DFT results

With r²SCAN+U, we obtain for NaCeVF6 [#163] an average volume per atom of 14.6 Å3/atom.

With HSE, we obtain for YbAgMo2O8 [I-4] a theoretical VBM–CBM gap of 3.00 eV.

Calculations on LiMoSiO4 [#63] with r²SCAN+U yield a Neel temperature of 81 K, a molecular-field ordering temperature of 592 K and a TCW of -633 K.

With r²SCAN+rVV10, we obtain for TlGa2UBr8 [#10] an electron mass parallel to the b-axis of 12 mₑ and a me* (11° from a*) of 14 mₑ.

Calculations on InTa3(PO4)6 [#7] with r²SCAN shifted to the HSE06 gap yield a n(0) of 1.73, an ε_inf of 2.99, a RI at 589 nm of 1.76, a long-wavelength birefringence of 0.005, a birefringence at 589 nm of 0.006 and an Abbe number Vd of 37.

Calculations on Ni2In2Ga [#71] with r²SCAN (remark: metallic, and in good metals electrons carry most of the heat) yield a ratio of bulk to shear moduli (K/G) of 2.25, a longitudinal sound velocity vL of 4.60 km/s, a transverse elastic wave velocity vt of 2.43 km/s, a Debye velocity of 2.72 km/s, a θ_Debye of 321 K and a κph,min of 0.83 W/(m K).

With r²SCAN, we obtain for Rb2MoAs2O9 [P-1] a convex hull distance ΔE_hull of 0.0 meV atom⁻¹, an E_coh of 4.56 eV per atom and a ρ of 3.90 g cm⁻³.

Calculations on Ba2IrPdGa6 [#166] with r²SCAN yield a 5p-projected electron count per Ba site in the occupied bands of 5.9, an EF-referenced center of mass of the occupied Ba 5p partial DOS of -13.97 eV, a 5d-projected electron count per Ir site in the occupied bands of 8.1, an EF-referenced center of mass of the occupied Ir 5d partial DOS of -3.14 eV, a 4d-projected electron count per Pd site in the occupied bands of 9.3 and an EF-referenced center of mass of the occupied Pd 4d partial DOS of -3.65 eV.

Calculations on TiTa2V2B6 [Cmmm] with r²SCAN yield a formation enthalpy of -0.93 eV per atom.

With r²SCAN + spin-orbit coupling, we obtain for SrAgScSe2S [#63] a spin-orbit splitting energy Δ0 of the valence band of 0.19 eV, an energy separation of the spin-split valence bands of 0.00 meV, a k-linear spin-splitting coefficient of the valence band of 0.00 eV Å, a spin-splitting energy ΔE (CB) of 0.00 meV and a conduction band spin splitting parameter αc of 0.00 eV Å.

Calculations on FeNi4Cu2 [#12] with r²SCAN yield a DOS at the Fermi level of 0.86 per eV per atom.

Calculations on the 193Ir Mössbauer spectrum of Mg2PtIrO8 [#65] with r²SCAN yield an Ir isomer shift relative to Ir metal of 1.34 mm/s.

Calculations on SnP2Se6 [R3] with r²SCAN+rVV10 yield a Bader partial charge averaged over Sn sites of 1.33 e, a Bader partial charge averaged over P sites of 0.41 e and a Bader partial charge averaged over Se sites of -0.36 e.

Calculations on TiNiGa [#187] with r²SCAN yield an unscreened plasma frequency of 4.06 eV, an rms Fermi velocity ⟨v_F²⟩^(1/2) of 4.28 ×10⁵ m/s, a ρ·λ of 13.5 ×10⁻¹⁶ Ω m², a smallest intraband plasma frequency of 3.58 eV, a maximum plasma frequency of 4.88 eV and a resistivity scaling figure of merit ρλ for the best axis of 9.47 ×10⁻¹⁶ Ω m².

With r²SCAN, we obtain for Mg3Zr2NbN6 [C2/m] a ratio of absorption cross-section to particle volume for a small sphere suspended in water at wavelengths of 400 to 700 nm of 2.9 μm²/μm³ and a ratio of absorption cross-section to particle volume for a small sphere suspended in water at wavelengths of 700 to 1350 nm of 12 μm²/μm³.

Calculations on IrSbSe [#29] with r²SCAN yield a zz component of the Sb electric-field-gradient tensor in its principal axis system of 40.6 ×10²¹ V/m², a η of the EFG at Sb of 0.04, a Sb NQCC (absolute value) of 533 MHz, a highest NQR transition frequency for Sb of 160 MHz, a zz component of the Se electric-field-gradient tensor in its principal axis system of 4.62 ×10²¹ V/m² and a η of the EFG at Se of 0.36.

With r²SCAN+rVV10 shifted to the HSE06 gap, we obtain for C11H9FN2O5 [P-1] a refractive index at 23° from [001] at a wavelength of 589 nm of 1.45, a n (λ = 589 nm, E nearly ⊥ bc) of 1.87 and a refractive index for 589 nm light polarised at an angle of 45° to the b-axis of 2.07.

With r²SCAN+rVV10, we obtain for C11H18Cl2N4OZn [#2] a me* (7° from [100]) of 2.5 mₑ, a me* at 15° from c of 12 mₑ and an electron effective mass at 14° from the normal to the ac plane of 22 mₑ.

With r²SCAN, we obtain for cotunnite-type ThS2 a linear pressure coefficient of Eg of -52.6 meV/GPa, a theoretical dE_g/d ln V of 5.02 eV, a theoretical derivative of the smallest direct gap with respect to ln V of 5.02 eV and a bulk modulus B of 95.5 GPa. Experiment gives ThS2 (Pnma) a bulk modulus of 195 GPa.

Calculations on Y5Co2Ag [#140] with r²SCAN yield a Bader partial charge averaged over Y sites of 1.27 e, a Bader partial charge averaged over Co sites of -2.18 e and a Bader partial charge averaged over Ag sites of -1.98 e.

Calculations on Mn2Ru [#63] with r²SCAN yield a CIELAB lightness of 81, a colour parameter a* of 0.00, a CIE 1976 b* coordinate of 1 and a CIELAB chroma C* of 1.

With r²SCAN+U shifted to the HSE06 gap, we obtain for Li2NiTiO4 [#10] a refractive index at 35° from [001] at a wavelength of 589 nm of 2.01, an index of refraction along b at a wavelength of 589 nm of 2.17 and a 589 nm refractive index along an indicatrix axis inclined at 17° to a of 2.27.

With r²SCAN, we obtain for ZrTa2NbB4 [#25] an average interband ε₂ between 800 and 2500 nm of 29.

Calculations on MnFe2Co3Sn6 [#10] with r²SCAN yield a N(EF) including spin-orbit coupling of 0.40 per eV per atom.